r²SCAN+rVV10 predicts that a Pca2_1 HfO2 (001) slab in vacuum (12 cation layers) (polar axis ∥ c, H2O adsorbed on both sides (2 per side per 26 Å² cell), the positive side losing 1 H⁺ per cell to the negative side) (remark: not checked against measurements) has a bulk-referenced out-of-plane strain between cation planes 7 and 8 (labeled from the face with positive bound polarization charge) of 0.0 %, a bulk-referenced out-of-plane strain between cation planes 8 and 9 (labeled from the face with positive bound polarization charge) of -0.1 %, a bulk-referenced out-of-plane strain between cation planes 9 and 10 (labeled from the face with positive bound polarization charge) of -0.1 %, a bulk-referenced out-of-plane strain between cation planes 10 and 11 (labeled from the face with positive bound polarization charge) of 0.1 % and a bulk-referenced out-of-plane strain between cation planes 11 and 12 (labeled from the face with positive bound polarization charge) of -0.5 %.
DFT (PBEsol) gives N_O in the TiN(001)/m-HfO2(010)/TiN(001) stack with 7.5 excess O per nm² (1.5 Å from the terminating plane of the electrode at interface 1, local bonding 1 Hf + 1 Ti, density per area 9.4×10¹³ cm⁻²) (remark: one site in one model; includes a wider rearrangement of the stack; not checked against measurements) a defect formation energy for electrons exchanged with the electrode Fermi level, with respect to N2 and O2 molecules of 3.63 eV.
HSE06 (partly with r²SCAN force constants) + T-matrix and Boltzmann transport predicts that W on Ga's site in wurtzite GaN in P63mc (charge +3, no free-carrier scattering, 1e20 defects/cm³) (remark: the same calculation in r2SCAN missed its lab check on dopants that give free carriers; from a small supercell, whose images affect the defect strongly) has an average defect scattering rate of 1 THz phonons from mass contrast alone of 0.13 ns⁻¹, an average defect scattering rate of 1.5 THz phonons from mass contrast alone of 0.82 ns⁻¹, an average defect scattering rate of 2 THz phonons from mass contrast alone of 3.6 ns⁻¹, an average defect scattering rate of 3 THz phonons from mass contrast alone of 66 ns⁻¹, an average defect scattering rate of 4 THz phonons from mass contrast alone of 90 ns⁻¹ and an average defect scattering rate of 6 THz phonons from mass contrast alone of 33 ns⁻¹.
RPBE predicts that Ag at the coincidence interface of Mo(110) with Ti-terminated TiN(111) (one solute atom per 0.98 nm², matched at 14:13 surface cells, rotated by 0.8°, TiN strained by 0.2% and -2.7%) (remark: not checked against measurements; an idealized interface, with no sites tried inside the TiN) has a ΔE_seg for the most stable segregation site, bulk Mo substitutional reference (negative = attractive) of -0.66 eV.
r2SCAN meta-GGA predicts that C_i in beta-trisilicon tetranitride (charge +3, Cs symmetry, local vibrational mode: the 3rd highest of 3, in a phonon gap) (remark: may lie within the host's longitudinal optical band) has a KE(N)/KE(mode) for N at 1.44 Å from defect C (higher ratio of 2 such atoms) of 0.23, a fractional contribution to the mode's kinetic energy from the smaller contributor of 2 nitrogen atoms 1.44 Å from the defect's carbon of 0.21, a fractional contribution of the defect's carbon atom to the kinetic energy of the mode of 0.12, a mode kinetic energy fraction on N at 1.42 Å from the defect's C of 0.06, a fraction of the mode's kinetic energy on a Si atom 2.18 Å from the defect's C atom (larger fraction of 2 such atoms) of 0.03 and a mode KE fraction on one Si at 2.18 Å from defect C (lower of 2 values) of 0.02.
scalar-relativistic LDA gives the isolated neutral B–Rh diatomic system (lowest-energy electronic solution found, head-on encounter, energy as E_CM) (remark: not checked against measurements) a closest-approach distance at 1000 eV of 0.3817 Å and a closest-approach distance at 3000 eV of 0.2425 Å.
RPBE//rev-vdW-DF2 gives CH3C(CH3)N adsorbed on Si-terminated CoSi2(111) (remark: the same calculation in rev-vdW-DF2 missed its lab check) an E_f [CH4(g)/NH3(g)/H2(g) reference] of 2.96 eV.
ωB97M-V//ωB97X-D3(BJ) gives gaseous Ni(allyl) (name: (allyl)nickel) (remark: spin-contaminated) a weight of C-centered 2p orbitals in the vertical-ionization hole orbital of 76 %, a weight of Ni-centered 3d orbitals in the vertical-ionization hole orbital of 17 %, a hole-orbital weight outside the occupied free-atom shells (vertical ionization) of 5 % and a root-mean-square radius of the orbital emptied on vertical ionisation of 1.8 Å.